rev-vdW-DF2 gives the band of the bend of NH bonded to Hf and N (the lower in wavenumber of 2 such; one mode per cell) at the reacting site after the step O-HfCl3* + Me2NNH2 → O-HfCl2(NHNMe2)* + HCl (earlier: HfCl4 binds at O-H and loses Cl as HCl) on Q³ α-cristobalite SiO2(101) surface (4.9 SiOH nm⁻²) (1.6 nm² cell) (remark: such values missed their lab check in r2SCAN+rVV10; the product may have lower forms; less sure, as it couples to atoms that were held) a harmonic wavenumber of 345 cm-1.

HISS gives an O dangling bond (one Al back-bond) near the a-Al2O3/1L-WSe2 interface (1.1 Å into the amorphous Al2O3 from interface 2, total charge 0, reaction: O-H + H′2 → O-H′ + HH′) (remark: one path at one site in one model; not checked against measurements) a ΔE‡ (forward) of 1.84 eV, a back-reaction barrier, Eb,rev of 1.84 eV and an EFS − EIS of 0.00 eV.

r2SCAN on HSE06 geometries predicts that a defect pair of C substituting for O and Sr substituting for Zr in monoclinic zirconia (space group No. 14) (charge +1, spin 1/2, on the O site with 3 Zr at a mean 2.09 Å, about C1 symmetry, nucleus: O with 1 C at 1.44 Å and 4 Zr at 2.24 to 2.71 Å, 1.44 Å from the atom with the most spin) (remark: this charge is never the stable one; in a test radical the isotropic part was over 25% off the all-electron value) has an a_iso(¹⁷O) of -13.7 MHz and a uniaxial hyperfine constant b of the oxygen-17 nucleus (A∥ = a + 2b) of -7.97 MHz.

harmonic transition-state theory on rev-vdW-DF2 predicts that the reaction HCOOH* → COOH* + H* on Ir(100) (remark: this method missed its lab check on barriers) has a log10 k_fwd (s⁻¹) at 200 °C of 8.9, a log10 k_fwd (s⁻¹) at 300 °C of 9.5, a log10 k_fwd (s⁻¹) at 400 °C of 9.9, a log10 of the reverse reaction rate per site in s⁻¹ at unit coverages and 300 °C of 1.1 and a log10 of the probability of reaction per surface impingement from the gas at 300 °C of -0.2.

HSE06 predicts that a defect pair of a vacant O site and a vacant Si site in zircon (ZrSiO4) (charge -1, spin 1/2, about C1 symmetry, nucleus: O with 2 Zr at 2.07 to 2.15 Å and 1 O at 2.23 Å, with the most spin) (remark: this charge is never the stable one) has a Np↑ − Np↓ in the atom's PAW sphere of 0.708 electrons.

CCSD(T)//ωB97X-D3(BJ) predicts that the gas-phase dissociative ionization e⁻ + Sc(NMe2)2(OH) → Sc(NMe2)2 + OH⁺ + 2 e⁻ (remark: not checked against measurements) has a thermochemical reaction threshold ΔE(0 K) of 18.57 eV.

rev-vdW-DF2//r2SCAN+rVV10 gives the etch step (*N)2(*NH)SiF + HF(g) → (*N)(*NH)SiF2 + *NH (HF breaking the Si-N back bond (to *N)) on amorphous Si3N4 surface terminated with 4.3 NH2 and 4.3 NH per nm² (at the Si that starts bonded to F at 1.61, N at 1.70, N at 1.78 and N at 1.82 Å, whose 1.78 Å bond breaks, 1.16 nm² cell) (remark: not checked against measurements; a proton is already shared or passed in the adsorbed state; one patch of a glass that a learned potential made; one site of one small amorphous model; the surface is metastable, as it has a lower form) a ΔE_ads prior to reaction (< 0 when bound) of -0.78 eV.

PBEsol gives the band of the antisymmetric Ru-O stretch of O bonded to In and three Ru (2 modes per cell) at the reacting site after the step InMe3 → InMe2* + Me* on (2×2)-O/Ru(0001), 0.25 ML in hcp hollow sites (1.0 nm² cell) (remark: such values missed their lab check in r2SCAN+rVV10; another conformer than in r2SCAN+rVV10; the product may have lower forms) an intensity-weighted band center in the harmonic approximation of 375 cm-1.

DD-r2SCAN predicts that a defect pair of Lu substituting for Hf and Nb substituting for Hf in monoclinic hafnium oxide (in its lowest form at each charge) (remark: not checked against measurements) has a relaxation volume (charge state +1, electron reservoir at the VBM) of 1.0 Å^3 and a ΔV_rel (q = +1, EF = EC) of 2.3 Å^3.

binary-encounter-Bethe (BEB) theory on G0W0 levels//ωB97X-D3(BJ) predicts that gaseous Hf(CH2SiMe3)Cl3 (name: trichloro(trimethylsilylmethyl)hafnium) (remark: not checked against measurements) has an electron-impact ionization rate constant (Maxwellian EEDF, Te = 2 eV) of 5.7e-16 m³/s, an electron-impact ionization rate constant (Maxwellian EEDF, Te = 3 eV) of 5.5e-15 m³/s, an electron-impact ionization rate constant (Maxwellian EEDF, Te = 5 eV) of 4e-14 m³/s and an electron-impact ionization rate constant (Maxwellian EEDF, Te = 10 eV) of 2.1e-13 m³/s.

HISS predicts that a defect pair of vanadium substituting for Si and a vacant C site in 4H-silicon carbide (on the hexagonal site of C and the hexagonal site of Si, net spin 1 μB at charge +2 and 2 μB at charge +1, in a metastable form at charge +2) has a mass-weighted lattice relaxation ΔQ between the +2 and +1 charge states of 0.90 amu^½ Å and a largest shift in atomic position between the relaxed +2 and +1 charge states of 0.09 angstrom.

PBEsol on rescaled r2SCAN geometries gives a freestanding 0.9-nm-thick (100)-oriented thin film of cubic hafnium nitride (HfN) (space group No. 225) (4 atomic layers, 300 K, current along [001]) (remark: not checked against measurements) a ballistic conductance normalised to width of 11.4 G₀/nm, a specific ballistic conductance Gb/A of 0.986 ×10¹⁵ S/m², a ballistic conductance per unit area relative to bulk of 0.915 and a σ/σ_bulk (same constant τ) of 0.739.

rev-vdW-DF2 predicts that an ordered monolayer of the amine C8H19N (R-NH2 → RNH2*, R = octyl) on bare TiC(100) (4.29 molecules per nm², 2 per cell) has a n(gauche) for the tail bonds of 0 per cell, a mean number of adsorbate–substrate bonds of 1 per molecule and a mean bond length between adsorbate N and surface Ti of 2.38 angstrom.

r2SCAN+rVV10//rev-vdW-DF2 gives H2O2* → OOH* + H* on Rh(111) precovered with 3.0 CH2CHCH2/nm² (1.01 nm² cell) (remark: the same calculation in rev-vdW-DF2 missed its lab check on clean surfaces' barriers; the slab's lower magnetic state isn't used; a reactant or product has no intact minimum; the clean surface's value is doubtful) a TS energy shift, covered minus clean surface, gas-referenced of 0.13 eV.

HSE06 predicts that Mg on Ti's site next to a vacancy of O in tetragonal SrTiO3 (space group I4/mcm) (charge +1, spin 1/2, on the O site with 4 Sr and 2 Ti at a mean 2.49 Å, about C1 symmetry, nucleus: O with 2 Ti at 1.87 to 2.07 Å and 3 Sr at 2.60 to 3.04 Å, 2.69 Å from the atom with the most spin) (remark: this charge is never the stable one; some of the distortion may be the host's own) has a ¹⁷O HFC principal value Aii (lowest in magnitude) of 1.20 MHz, an intermediate-magnitude principal value of the ¹⁷O hyperfine tensor of 2.01 MHz, a principal component of A(¹⁷O) with the largest absolute value of -6.57 MHz and a core correction A1c to the ¹⁷O Fermi-contact hyperfine coupling of 2.09 MHz.

rev-vdW-DF2//r2SCAN+rVV10 predicts that HBr on fluorinated MgO(111) with bridging F at a surface density of 13.1 nm⁻² (coverage 1.09 per nm², intact) (remark: not checked against measurements) has an adsorbate binding energy Eb (more negative = stronger binding) of -0.12 eV.

r2SCAN+rVV10 gives the band of the O-H stretch of hydrogen-bonded OH bonded to Si (2 modes per cell) at the reacting site after the step O-H* + MoO2Cl2 → O-MoO2Cl* + HCl on OH-modified Si(111) with one Si–OH bond at every surface Si atom (1.2 nm² cell) (remark: an idealized termination; the product may have lower forms) a ν̃_harm of the band's lowest-wavenumber component of 3582 cm-1, an upper end of the band's harmonic frequency range of 3598 cm-1, a harmonic frequency (E ⊥ surface) of 3595 cm-1 and a ν̃_harm for in-plane polarised light of 3587 cm-1.

PBEsol gives tetragonal (P42/nmc) HfO2 with Sc on 6.25% of the cation sites and P on 6.25% of the cation sites (stress-free, one quasi-random Hf28Sc2P2O64 cell) (remark: not checked against measurements; the tetragonal cell is distorted, and is tetragonal only on average; the cell is held, and may deform if free) a tr(ε∞)/3 of 4.99.

HSE06 predicts that a Si_3≡C• defect near the interface of SiO2 on the polar faces of 4H-SiC (0.8 Å into the 4H-SiC from interface 2, the C face, (000-1), of 4H-SiC against SiO2, total charge 0, reaction: C• + H2S → C-SH + H) (remark: one path at one site in one model; the bonds that change differ from those named; not checked against measurements) has a ΔE‡ (forward) of 2.16 eV.

r2SCAN with semicore states predicts that an O atom (bonded to 4 Zn at 1.93 to 2.09 Å) in a-GaZnO (Ga:Zn = 1:5) (defect-free, quenched sample 7) (remark: such values missed their lab check; a learned potential made the glass) has a ¹⁷O quadrupole coupling constant (C_Q) of 2.41 MHz.

r²SCAN gives RuSi (space group Pm-3m) (under a constant hydrostatic pressure of 8 GPa, in shear on (110) along [001], other stresses relaxed, stress and strain counted from the hydrostatic state) an enthalpy change on shearing to 1.4% strain at constant pressure of 0.7 meV per atom, an enthalpy change on shearing to 3.5% strain at constant pressure of 4.3 meV per atom, an enthalpy change on shearing to 7% strain at constant pressure of 18.6 meV per atom and an enthalpy change on shearing to 10.5% strain at constant pressure of 43.3 meV per atom.

LAK on r2SCAN geometries predicts that a Zn atom (bonded to 4 O; 3.73 Å from the defect) at an O vacancy with one H 2.2 Å away (charge -1; as H on metal; the missing O was bonded to 3 Ga; the metals nearest to the vacant site are Ga at 1.6 Å, Ga at 1.6 Å, Ga at 2.5 Å, Ga at 3.2 Å and Ga at 3.3 Å) in amorphous In-Ga-Zn-O (In:Ga:Zn = 1:3:2) (remark: such values missed their lab check; a learned potential made the glass; metals trap two of the electrons, and in HSE06 such forms are almost never as stable as charge +1) has a C_Q (e²qQ/h) of ⁶⁷Zn of -8.1 MHz.

HSE06 predicts that Re on Ga's site in zinc-blende GaP (space group F-43m) (net spin 1 μB at charge +1 and 0 μB at charge 0) (remark: such values missed their lab check) has a relaxation energy in charge state +1, from the equilibrium geometry of charge state 0 of 0.09 eV, a SHR in charge state +1, from the geometry of charge state 0 of 3.3, an accepting-mode phonon energy ħΩ for charge state +1, along the +1/0 configuration coordinate of 24 meV, a relaxation energy in charge state 0, from the equilibrium geometry of charge state +1 of 0.09 eV, a SHR in charge state 0, from the geometry of charge state +1 of 3.3 and an accepting-mode phonon energy ħΩ for charge state 0, along the +1/0 configuration coordinate of 25 meV.

rev-vdW-DF2 gives Zr(CH3)2Cp2 adsorbed on Al-terminated D023-ZrAl3(110) (remark: this method missed its lab check) an adsorption energy ΔE_ads (exothermic negative) of -0.76 eV and a formation energy w.r.t. Zr(s) + CH4(g) + H2(g) of 10.13 eV.

r2SCAN on r2SCAN+rVV10 geometries gives free-standing wz-AlN(10-10) (bulk space group P6_3mc, thickness of 6 cation layers) (3×2 cell, bare, doped with 1 La for Al per 92 Å² cell, dopants in the middle layers) (remark: not checked against measurements) a solution energy (taking up rock-salt LaN and giving off wurtzite AlN) of 3.065 eV per La and an absolute difference in vacuum-level step between the doped and undoped films of 0.11 eV.

BEEF-vdW on rescaled rev-vdW-DF2 geometries gives subsurface interstitial Cl under the Si-terminated PtSi(011) surface (axes b < a < c, 1.3 Cl atoms/nm², most stable site 2.37 to 4.73 Å deep) (remark: the same calculation in rev-vdW-DF2 missed its lab check on pure metals; metastable, as a structure with a displaced host atom lies lower) an absorption energy of chlorine with respect to gaseous HCl minus half a molecule of H2 (negative values are exothermic) of 5.11 eV and an E − E(Cl on surface) of 6.62 eV.

r2SCAN+rVV10 predicts that I/W(110) with 10.6 I atoms nm⁻² adsorbed on the originally clean surface (0.85 nm² cell) (remark: a rebuilt layer, which a real surface needn't reach; from a provisional projection) has a mean ICOHP per I-W bond, added I with 1 W neighbors of -2.09 eV and an average I–W ICOBI of added I atoms coordinated to 1 W of 0.47.

rev-vdW-DF2 predicts that NH2 on F-capped TiN(111), one full F layer on the next layer's N sites (coverage 1.08 per nm², intact) (remark: an idealized termination; a bond of the surface opens) has a shortest N_ads–Ti_surf bond distance of 2.16 angstrom.

r²SCAN predicts that polar orthorhombic (Pca21) Hf0.5Zr0.5O2 with Ho on 12.5% of the cation sites and compensating vacancies on 3.12% of the O sites (stress-free, one quasi-random Hf14Zr14Ho4O62 cell, uniform polarization reversal with oxygen crossing the cation planes, through Pbcm) (remark: not checked against measurements) has a polarization switching barrier of 175.2 meV per formula unit, a relative energy of the reversed state (initial state = 0, dopants not redistributed) of 22.8 meV per formula unit and a ½ΔP on switching, c-axis component of 70.6 μC cm⁻².

rev-vdW-DF2 gives an adlayer of CH3O on the Al termination of Ni2Al3(10-11) (1.21 nm² cell) (remark: the surface itself rearranges; at best metastable in rev-vdW-DF2; may be far too high, as forms that rebuild the surface were set aside) a WF at 13.2 per nm² of 2.25 eV and a mean net charge per adsorbate from Bader analysis, coverage 13.2 per nm² of -0.91 e.

r2SCAN with semicore states gives an O atom (bonded to 1 In and 2 Ga at 1.88 to 2.13 Å) in a-InGaO (In:Ga = 1:5) (defect-free, quenched sample 4) (remark: such values missed their lab check; a learned potential made the glass) a ¹⁷O quadrupole coupling constant (C_Q) of -4.16 MHz.

RPBE predicts that hexagonal titanium disilicide (TiSi2) (space group No. 180) (C40 structure, in shear on (0001) along [-12-10], other stresses relaxed) has a shear stress based on instantaneous area at a shear strain γ of 1.4% of 1.25 GPa, a shear stress based on instantaneous area at a shear strain γ of 3.5% of 3.10 GPa, a shear stress based on instantaneous area at a shear strain γ of 7% of 6.04 GPa, a shear stress based on instantaneous area at a shear strain γ of 10.5% of 8.53 GPa, a shear stress based on instantaneous area at a shear strain γ of 14% of 10.4 GPa and a shear stress based on instantaneous area at a shear strain γ of 17.5% of 11.8 GPa.